DFT results

amorphous HfO2 with 6.7 OH per nm², reaction O-H* + Hf(MeCp)2Me2 → O-Hf(MeCp)2Me* + CH4 (Hf(MeCp)2Me2 = dimethylbis(methylcyclopentadienyl)hafnium) at a full inhibitor layer of bis(dimethylamino)dimethylsilane (bound by SiMe2(NMe2)2 + H* → SiC4H12N* + C2H7N; 1.7 per nm²), less one molecule per cell,, 1.19 nm² cell; r²SCAN+rVV10 (remark: one patch of a glass that a learned potential made); atoms-in-molecules (AIM) charge of the reacting O atom at the transition state -1.32 e; atoms-in-molecules (AIM) charge of the reacting H atom at the transition state 0.41 e; atoms-in-molecules (AIM) charge of the reacting Hf atom at the transition state 2.19 e; atoms-in-molecules (AIM) charge of the reacting C atom at the transition state -0.47 e
non-crystalline In–Ga–Zn oxide with [In]:[Ga]:[Zn] = 1:3:2, Ga atom (bonded to 4 O at 1.84 to 1.93 Å), no defects, quench #2; r2SCAN (remark: such values missed their lab check; a learned potential made the glass); gallium-71 quadrupolar coupling C_Q 15.8 MHz; asymmetry parameter η of the electric field gradient tensor 0.85
single Al atom on Se-deficient freestanding monolayer 1H-WSe2, one Se atom removed from the top surface; r²SCAN+rVV10 (remark: this method missed its lab check); Eb at the lowest-energy site, relative to the free atom (positive = bound) 2.83 eV; ETS − E_free atom for penetration through the sheet 0.43 eV; energy change on moving one Al atom from the bulk to its most stable site 0.90 eV; ΔETS for passing through the sheet (ref. bulk Al) 4.16 eV; energy of the most strongly bound site measured from the adatom state on the pristine sheet -1.88 eV; energy relative to an adatom on the pristine sheet at the transition state for passing through 1.38 eV
a-InGaO (In:Ga = 2:1), O atom (bonded to 2 In and 1 Ga at 1.81 to 2.18 Å), no defects, quench #1; r²SCAN with semicore states (remark: such values missed their lab check; a learned potential made the glass); nuclear quadrupole coupling constant C_Q of ¹⁷O 4.97 MHz
gaseous Pt(OH), name: hydroxoplatinum; ωB97M-V//ωB97X-D3(BJ); ΔE for cation relaxation from the neutral equilibrium structure -0.06 eV; energy change on structural relaxation of the anion after vertical electron attachment -0.03 eV
the gas-phase reaction Sc(NiPr2)3 → ScH(NiPr2)2 + iPrN=CMe2; PBE0-D3(BJ) (remark: not checked against measurements; the saddle lies below the separated products); one-step enthalpic barrier at 298 K 92.2 kJ mol⁻¹; single-step entropy of the transition state relative to the reactants at 298 K and 1 bar 0 J/(mol K)
amorphous Al2O3 with 7.2 OH per nm², reaction [C5H7O2]* + Ru(tmm)(CO)3 → [C5H7O2]Ru(tmm)(CO)2* + CO (Ru(tmm)(CO)3 = tricarbonyl(trimethylenemethane)ruthenium) at a full inhibitor layer of acetylacetone (enol) (bound by Hacac + OH* → C5H7O2* + H2O; 3.6 per nm²), less one molecule per cell,, 1.11 nm² cell, gas at 10 Pa; transition-state theory on optB88-vdW//r²SCAN+rVV10 (remark: not checked against measurements; an unconfirmed saddle; one patch of a glass that a learned potential made; the slab has a lower form; with estimated vibrations); Arrhenius activation energy referenced to the adsorbed state at 250 °C 1.75 eV; log10 of the rate constant from the adsorbed state in s⁻¹ at 250 °C -4.9; log10 of the rate constant of the reverse reaction in s⁻¹ at 250 °C 5.6; log10 of the reactive sticking probability at 250 °C -17.7
α-cristobalite SiO2(101) with 4.9 Si-H per nm², etch step (*O)3SiH + HF(g) → (*O)3SiF + H2(g) (HF replacing H), 1.63 nm² cell; transition-state theory on HSE06-D3(BJ)//r²SCAN+rVV10 with a ωB97M-V cluster correction (remark: r2SCAN+rVV10 missed its lab check on barriers); common logarithm of the rate in s⁻¹ per empty site for crossing the barrier from the gas at 1 Torr and 25 °C -19.6; common logarithm of the rate in s⁻¹ per empty site for crossing the barrier from the gas at 1 Torr and 250 °C -9.9; common logarithm of the rate in s⁻¹ per empty site for crossing the barrier from the gas at 1 Torr and 600 °C -4.7; log10(k/s⁻¹) for barrier crossing from the adsorbed state at 25 °C -13.7; log10(k/s⁻¹) for barrier crossing from the adsorbed state at 250 °C -2.6
gaseous Zn(iPr)2⁺, doublet, cation of: diisopropylzinc; ωB97X-D3(BJ); Zn–C distance (center to ligand) 2.079 angstrom; C-Zn-C bond angle 179 deg
a Zn vacancy with added H near the interface of amorphous Al2O3 on amorphous InGaZn4O7, 2.4 Å into the amorphous InGaZn4O7 from interface 1; HISS (remark: one site in one model; includes a wider rearrangement of the stack; not checked against measurements); hydrogen binding energy (positive when bound, relative to the free atom) for a charge-conserving reaction at q = 0 5.64 eV; energy gain on capture of a free H atom (positive if bound), Fermi level at the a-InGaZn4O7 valence band maximum 7.21 eV; energy required to remove the H atom to a free atom, with the Fermi level at midgap of amorphous InGaZn4O7 4.62 eV; H binding energy with EF at the conduction band edge of a-InGaZn4O7 (free-atom reference, positive = bound) 2.92 eV
gas-phase dissociative ionization e⁻ + SnH2(NMe2) → SnH(NMe2)⁺ + H + 2 e⁻; ωB97M-V//ωB97X-D3(BJ) (remark: not checked against measurements); thermochemical threshold at 0 K 9.22 eV
first transition state in the aqueous cleavage of the Si-H bond of Si(OSiH3)3-H (a cluster model of silicon's native oxide) by HF, 3 further explicit waters, etchant at 1 mol/L, associative path; at this point: Si-F forms and H transfer; B3LYP-D4/C-PCM; silicon–hydrogen separation along the bond to the leaving group 1.465 angstrom; absolute value of the imaginary frequency 146 1/cm; Si-F distance (forming bond) 2.080 angstrom; attack angle relative to the bond to the leaving group 79 deg
atomic O adsorbed on bare Ru(10-10), coverage 1.09 per nm²; vdW-DF2; shortest bond from adsorbate O to surface Ru 2.02 angstrom
the gas-phase dissociative ionization e⁻ + InMe2I → InMeI⁺ + CH3 + 2 e⁻; ωB97M-V//ωB97X-D3(BJ) (remark: not checked against measurements); thermochemical threshold at 0 K 9.32 eV
clean Si(001)-2×1, calculated in a cell of four dimers, neutral C atom on Si's site, computational cell spanning 1.18 nm^2; HSE06-D3(BJ)//r²SCAN+rVV10 (remark: its k-points omit Γ, so the gap may be too wide); calculated gap of the thin slab with its surface states (with C in the ninth atomic layer) 0.80 eV; highest occupied level of the slab (with C in the ninth atomic layer, relative to vacuum) -5.48 eV; lowest unoccupied level of the slab (with C in the ninth atomic layer, relative to vacuum) -4.67 eV
MoO2(ads) on Mo(110); rev-vdW-DF2 (remark: some starts fell apart, so it may be short-lived); shortest molybdenum-molybdenum bond from adsorbate to surface 2.42 angstrom; shortest O–Mo bond length between adsorbate and surface 2.13 angstrom; d(Mo–O) in the adsorbate 2.16 angstrom
amorphous In-Ga-Zn oxide (In:Ga:Zn = 4:2:3), O atom (bonded to 2 In and 1 Ga; 3.84 Å from the defect) at interstitial H (charge -1; as a hydroxyl; nearest metals Zn at 2.7 Å, Ga at 2.7 Å, Zn at 2.7 Å, In at 2.8 Å and In at 3.0 Å); r2SCAN (remark: not checked against measurements; a learned potential made the glass; metals trap two of the electrons, and in HSE06 such forms are almost never as stable as charge +1; includes a lasting rearrangement of the glass; without the cell's charged background, about 0.2 eV higher per unit of positive charge; with the core hole its sign may differ); initial-state O 1s core-level binding energy shift relative to the O average in the defect-free film 0.12 eV; initial-state contribution to the O 1s binding energy shift, referenced to the same atom with no defect present -0.06 eV
gaseous Fe(CO)4(PH3)⁺, doublet, cation of: tetracarbonyl(phosphine)iron; ωB97X-D3(BJ); Fe Hirshfeld charge 0.01 e; Hirshfeld q_min(CO ligand) 0.13 e; maximum Hirshfeld partial charge among the CO ligands 0.15 e; Hirshfeld partial charge on the phosphine ligand 0.40 e; Hirshfeld spin population on the Fe atom 0.88; minimum stockholder (Hirshfeld) spin population summed over C and O of one carbonyl ligand 0.01
(0001) facet of LaF3, ligand transfer F* + Hacac → acac* + HF, which hands acac to a top La atom (originally bonded to 9 F), in-plane supercell area: 1.33 nm2; ωB97M-V//r²SCAN+rVV10 (remark: not checked against measurements; other bonds change too; the product has a lower form); reaction energy from the separated reactants to the separated products 0.23 eV; product desorption energy 0.69 eV
perovskite CaTiO3 with 2 N for O and 1 O vacancy in 8 formula units, lowest arrangement found, stress-free, space group P1; HSE06 on r²SCAN+rVV10 geometries (remark: not checked against measurements); calculated energy band gap 3.08 eV
dissociation of adsorbed CHCC into adsorbed CH and C2 on the Si-terminated CoSi2(111) surface precovered with 16.1 silicon atoms per nm², periodic surface cell of 1.12 square nanometres; harmonic transition-state theory on r²SCAN+rVV10//rev-vdW-DF2 (remark: the same calculation in rev-vdW-DF2 missed its lab check on clean surfaces' barriers; the barrier may be too high, as the path starts above the reactants' lowest state; the surface itself rearranges; the products may have a lower form, or attract); base-10 logarithm of the per-site reverse rate constant in s⁻¹ at 300 °C and unit coverages 5.1
the gas-phase reaction AsMe2 → AsMe + Me; a collision-limit estimate on ωB97M(2)//PBE0-D3(BJ) (remark: not checked against measurements); log10 of the upper-bound first-order rate constant (s⁻¹) in the high-pressure limit at 200 °C -10.7; log10 of the upper-bound first-order rate constant (s⁻¹) in the high-pressure limit at 300 °C -5.8; log10 of the upper-bound first-order rate constant (s⁻¹) in the high-pressure limit at 400 °C -2.4
antipolar orthorhombic (Pbca) HfO2 with Y on 6.25% of the cation sites, Ti on 3.12% of the cation sites and compensating vacancies on 1.56% of the O sites, stress-free, one quasi-random Hf29Y2TiO63 cell; r²SCAN+rVV10; V/N_cation 33.14 Å3
a-InGaZnO4 at a low density of 5.53 g/cm³, Zn atom (bonded to 4 O; 3.42 Å from the defect) at an O vacancy holding one H (charge -1; as H on metal; the missing O was bonded to 1 Ga and 2 Zn; nearest metals Ga at 1.6 Å, Zn at 2.4 Å, Zn at 2.8 Å, Zn at 3.3 Å and Ga at 3.3 Å); HSE06 on r²SCAN geometries (remark: such values missed their lab check; a learned potential made the glass; metals trap two of the electrons, and in HSE06 such forms are almost never as stable as charge +1); ⁶⁷Zn NQCC (C_Q) 29.5 MHz
a-Si3N4 with an areal density of 4.3 per nm² for NH2 and 4.3 per nm² for NH, reaction C5H9O2* + H2 → tBuCOOH + H* at a full inhibitor layer of pivalic acid (bound by tBuCOOH + NH2* → C5H9O2* + NH3; 3.4 per nm²), in-plane cell area 1.16 nm², pressure of the gas 10 Pa; transition-state theory on r²SCAN+rVV10 (remark: this method missed its lab check on layers' densities and losses; its edge-sharing tetrahedra may be unusually reactive; one patch of a glass that a learned potential made; the slab has a lower form); Arrhenius activation energy for product desorption into the gas phase at 250 °C 0.89 eV; log10 of the pre-exponential factor for product desorption in s⁻¹ at 250 °C 17.2; log10 of the desorption rate constant of the gaseous product in s⁻¹ at 250 °C 8.7
gas-phase DI channel e⁻ + C2H3Cl → 2e⁻ + CH2CCl⁺ + H, parent molecule: chloroethylene; CCSD(T)//ωB97X-D3(BJ); thermochemical threshold at 0 K 12.80 eV
aqueous [Ga(C6H4O2)2(H2O)]⁻, trigonal bipyramidal, singlet, ligand bound by 4 phenolic O; ligand, in any protonation state: catecholate; ωB97M-V/SMD//B3LYP-D4 with no outer waters; IAO charge on Ga 1.32 e; mean intrinsic atomic orbital charge per catecholate ligand -1.27 e; OH2 ligand group charge from intrinsic atomic orbital analysis 0.22 e; max q_IAO(H) 0.447 e
wurtzite-type GaN doped with beryllium on 8.33% of the cation sites and oxygen on 8.33% of the anion sites, relaxed lattice parameters and positions (zero stress), one Ga44Be4N44O4 SQS, no configurational averaging; PBEsol (remark: not checked against measurements); a-axis lattice constant 3.155 angstrom; c-axis lattice parameter 5.132 angstrom
the aqueous reaction HF + Al(OH)2(NHAl(OH)2(H2O))(H2O) → Al(OH)2(NH2)(H2O) + AlF(OH)2(H2O), undissociated molecules at 1 mol/L in pure water, no explicit solvent; LC-ωPBE-D3(BJ)/SMD//B3LYP-D4 (remark: checked against only a few measurements; the continuum hydrates HF too weakly); ΔG_rxn at 25 °C -86.6 kJ mol⁻¹
C at the Mo(110)/TiN(111) coincidence interface with N-terminated TiN, one solute per 0.98 nm² of interface, lattice-matched at 14:13 surface cells with a 0.8° twist, mismatch strain of 0.2% and -2.7% taken up by TiN; r2SCAN (remark: this method missed its lab check; an idealized interface, with no sites tried inside the TiN; the fracture surfaces are metastable); ΔW_sep per solute atom (Rice-Wang), solute on the TiN fracture surface, negative for embrittlement 0.63 eV; change in interfacial work of separation ΔW_sep per area, solute on the TiN side after fracture 0.10 J m-2
ordered Hf0.5Zr0.5O2 (space group Pc, no. 7), interstitial boron atom, ordered alloy, lowest-energy configuration along the migration path; HSE06 (remark: a rival form or path lies close; not checked against measurements); lowest diagonal component of the elastic dipole tensor in its principal axes, for charge state -1 and a Fermi level at the valence band edge (positive if it swells the crystal) -1.4 eV; middle principal elastic dipole moment at charge -1, Fermi level at VBM (sign convention: positive expands the crystal) 10.8 eV; P1 in the -1 charge state for EF = Ev (elastic dipole principal values ordered P1 ≥ P2 ≥ P3, positive for dilatation of the crystal) 19.0 eV
beta-Ga2O3 (space group C2/m, no. 12), interstitial nitrogen atom, total spin moment of 2 μB in the +1 charge state and 1 μB in the 0 charge state, with a metastable structure in the +1 charge state; r2SCAN (remark: the host also self-traps holes; such energies were too low in their lab check); classical (Franck-Condon) emission energy for radiative hole capture at charge 0 0.21 eV; vertical hole photoionization energy of the defect in charge state +1 2.68 eV